DFT results

crystal & space group & functional & compression modulus [GPa] \\
\hline
Mg3ZnO4 & Pm-3m & PBE & 156 \\